At the HSE06 ΔSCF on r²SCAN+rVV10 geometries level, a surface Hf atom (bonded to 6 O, and to O of the adsorbate; 2.0 Å below the adsorbate-free surface's top heavy atom) beside intact adsorbed acetone on hydroxylated monoclinic HfO2(-111), with 2.3 terminal OH and 2.3 bridging OH per nm² (coverage 0.76 per nm²) (remark: its lab check passed, but had no case like this; its calibration, in a metal, may not carry over; a bond of the surface opens; less sure for a transition metal in a compound) shows a Hf 4f7/2 BE (vs. E_vac of the adsorbate-free surface, one-point calibration to experiment) of 21.29 eV.